Simulation summary

r2SCAN+rVV10 predicts that the removal of one surface atom as CCl2(g) on diamond(100)-(2×1), with one H on each dimer atom, after replacing 7.9 H per nm² by Cl (surface area of 1.01 nm² per cell) (remark: not checked against measurements; an upper bound) has an E_rem, lowest value among the sites found, any ligands sourced from the surface of 9.65 eV.
RPBE//r2SCAN+rVV10 predicts that the removal of one surface atom as RuH2(g) on initially bare Ru(10-10), after adsorbing 26.2 H per nm² (0.92 nm² cell) (remark: not checked against measurements; an upper bound; its electronic state is in doubt; r2SCAN+rVV10's magnetism here may be an artefact) has an E_rem, lowest value among the sites found, any ligands sourced from the surface of 5.19 eV.
RPBE//r2SCAN+rVV10 predicts that the removal of one surface atom as HfBr4(g) on rearranged form of bare monoclinic HfO2(001), after adsorbing 8.5 HBr per nm² (1.05 nm² cell) (remark: not checked against measurements; a rebuilt layer, which a real surface needn't reach; an upper bound) has an E_rem, lowest value among the sites found, any ligands sourced from the surface of 0.14 eV.
HSE06//r2SCAN+rVV10 gives the removal of one surface atom as GeO(g) on pristine p(2×2)-reconstructed Si0.5Ge0.5(100) slab with tilted dimers after O adsorption at 0.8 per nm² (surface area of 1.23 nm² per cell) (remark: not checked against measurements; a rebuilt layer, which a real surface needn't reach; an upper bound; one random arrangement of the alloy) an E_rem, lowest value among the sites found, any ligands sourced from the surface of 4.74 eV.
r2SCAN+rVV10 gives the removal of one surface atom as Nb(g) on initially bare Nb(110), after adsorbing 3.3 H per nm² (0.92 nm² cell) (remark: not checked against measurements; an upper bound) an E_rem, lowest value among the sites found, any ligands sourced from the surface of 8.13 eV.
HSE06//r2SCAN+rVV10 gives the removal of one surface atom as YBr3(g) on initially clean bixbyite Y2O3(111) with 1.5 O atoms per nm² each replaced by 2 Br (surface area of 1.94 nm² per cell) (remark: not checked against measurements; an upper bound) an E_rem, lowest value among the sites found, any ligands sourced from the surface of 6.93 eV.
RPBE//r2SCAN+rVV10 predicts that the removal of one surface atom as RhCl3(g) on Cl-covered Rh(100) at a coverage of 7.0 Cl atoms/nm², starting from the clean surface (surface area of 1.15 nm² per cell) (remark: not checked against measurements; an upper bound; r2SCAN+rVV10's magnetism here may be an artefact) has an E_rem, lowest value among the sites found, any ligands sourced from the surface of 3.84 eV.
RPBE//r2SCAN+rVV10 predicts that the removal of one surface atom as CF4(g) on 4H-SiC(000-1) with each top C singly capped by H, 12.2 H per nm² of which are replaced by F (surface area of 0.98 nm² per cell) (remark: not checked against measurements; a rebuilt layer, which a real surface needn't reach; an upper bound; on the hexagonally stacked one of this polytype's two terraces) has an E_rem, lowest value among the sites found, any ligands sourced from the surface of 11.64 eV.